{"compound": "O in place of P at the interface of TiN(001) on InP(001)", "system": "1.43×10¹⁴ per cm²", "method": "HSE06", "remark": "a nearly equal site gives another shift; the Fermi level reaches a band edge; a coarse k-mesh; this method puts another site lower; a lone dopant may differ; an idealized interface; the same calculation in r2SCAN failed its lab check on Si and Ge", "ΔΦBn (doped − undoped) [eV]": -0.01}
{"compound": "P6/mmm TaB2(10-11) on I41/amd GdVO4(110)", "method": "r2SCAN+rVV10", "minimum interfacial distance [Å]": 2.04, "interface dipole [eV]": -0.20}
{"compound": "P63/mmc Zr(10-11) on C2/c Cu6Sn5(110)", "method": "r2SCAN+rVV10", "work of separation per unit area [J/m2]": 3.07, "minimum interfacial distance [Å]": 2.62, "Φ(film) − Φ(substrate) [eV]": -0.37}
{"compound": "YIr/SiGe(110)", "method": "r2SCAN with HSE06 band edges", "remark": "this method failed its lab check", "barrier height ΦBn [eV]": 0.84, "barrier height ΦBp [eV]": 0.20}
{"compound": "amorphous HfO₂/Ru₃Pd interface", "method": "r2SCAN with HSE06 band edges", "remark": "a learned potential made the glass; doubtful", "barrier height ΦBp [eV]": 3.474}
{"compound": "Pb impurity in Au at T = 650 K", "method": "r2SCAN", "GB segregation free energy [eV]": -0.576, "most negative segregation energy [eV]": -0.729, "solute-induced volume change ΔV per solute atom [Å³]": 10.129}
{"compound": "trigonal MgCl₂(0001)/orthorhombic PbO(100)", "method": "r2SCAN+rVV10 with HSE06 band edges", "ΔEv (film relative to the substrate) [eV]": -3.61, "ΔEc (film relative to the substrate) [eV]": 0.49}
{"compound": "Ni(001) on LaInO3(100) (orthorhombic perovskite structure)", "method": "r2SCAN+rVV10", "film–substrate separation [Å]": 1.50}
{"compound": "Sc₂O₃(110) covered by Cu(111)", "method": "r2SCAN+rVV10", "remark": "this method failed a lab check: a work of adhesion's change between two substrates", "interface separation energy [J/m2]": 1.03, "interfacial work of adhesion (bounded above by 2γ of the metal) [J/m2]": 1.03, "θc [°]": 116}
{"compound": "Sr3Nb on amorphous ZrO2", "method": "r2SCAN", "remark": "a learned potential made the glass", "vacuum work function of the separated metal slab [eV]": 2.741}
{"compound": "orthorhombic SrZrO₃(010)/hexagonal WN(101̄0) interface", "method": "r2SCAN+rVV10", "remark": "it rests on a soft mode; this method missed its lab check", "film's static dielectric constant along the surface normal": 34.7}
{"compound": "amorphous Hf2Nd2O7 on 4H-SiC", "method": "dielectric-dependent PBE0", "remark": "a learned potential made the glass; 4f levels left out", "calculated insulator bandgap Eg [eV]": 5.649}
{"compound": "ScIn₃/Si(110)", "method": "r2SCAN with HSE06 band edges", "remark": "this method failed its lab check", "barrier height ΦBn [eV]": 0.34, "barrier height ΦBp [eV]": 0.78}
{"compound": "junction between LaScO₃ and Ba₀.₅Sr₀.₅TiO₃, coherently strained to (001)-oriented Ba₀.₅Sr₀.₅TiO₃", "method": "a dielectric-dependent hybrid + spin-orbit coupling", "remark": "this method failed a lab check: barrier for electrons", "ΔEc (second layer relative to the first layer) [eV]": -2.706}
{"compound": "cubic Fe(110)/cubic ZrOS(110) interface", "method": "r2SCAN+rVV10", "minimum interfacial distance [Å]": 2.22, "interface dipole [eV]": 0.66}
{"compound": "junction between InGaP (31.25% In) and AlGaAs (75% Al), coherently strained to (001)-oriented GaAs", "method": "HSE06 + spin-orbit coupling", "ΔEc (second layer relative to the first layer) [eV]": -0.002, "ΔEv (first layer relative to the second layer) [eV]": 0.002, "calculated bandgap of the first layer [eV]": 1.960, "calculated bandgap of the second layer [eV]": 1.961}
{"compound": "bcc Li(111) deposited on orthorhombic MgB₄(100)", "method": "r2SCAN+rVV10 with HSE06 band edges", "remark": "this method failed a lab check: a barrier's change between two metals on one substrate", "barrier height ΦBn [eV]": 1.04, "barrier height ΦBp [eV]": -0.36}
{"compound": "In0.125Al0.875As0.3125P0.6875/In0.5Al0.1875Ga0.3125P on GaAs(001)", "method": "HSE06 + spin-orbit coupling", "ΔEc (second layer relative to the first layer) [eV]": 0.329, "ΔEv (first layer relative to the second layer) [eV]": -0.128, "calculated bandgap of the first layer [eV]": 1.959, "calculated bandgap of the second layer [eV]": 2.160}
{"compound": "rutile IrO₂(101) deposited on hexagonal MoSe₂(0001)", "method": "r2SCAN+rVV10 with HSE06 band edges", "remark": "this method failed a lab check: a barrier's change between two metals on one substrate", "barrier height ΦBn [eV]": 0.67, "barrier height ΦBp [eV]": 0.73}
{"compound": "AgSbO3/K0.5Ag0.5SbO3 on AgSbO3(001)", "method": "a dielectric-dependent hybrid + spin-orbit coupling", "ΔEv (first layer relative to the second layer) [eV]": 0.171, "calculated bandgap of the first layer [eV]": 1.001, "calculated bandgap of the second layer [eV]": 1.174}
{"compound": "P63/mmc Ti2InN(0001) on Fm-3m PbSe(100)", "method": "r2SCAN+rVV10", "remark": "this method failed a lab check: work of separation", "work of separation per unit area [J/m2]": 2.93}
{"compound": "Ama2 Sr2GeSe4(010) on Pnma Sr3GeO(100)", "method": "r2SCAN+rVV10 with HSE06 band edges", "ΔEv (film relative to the substrate) [eV]": -2.56, "ΔEc (film relative to the substrate) [eV]": -0.59}
{"compound": "TiN/CdTe(110)", "method": "r2SCAN", "interfacial energy γ [J/m2]": 1.54}
{"compound": "orthorhombic NbB(010)/anti-bixbyite Mg₃P₂(110) interface", "method": "r2SCAN+rVV10", "minimum interfacial distance [Å]": 2.23, "interface dipole [eV]": 0.08}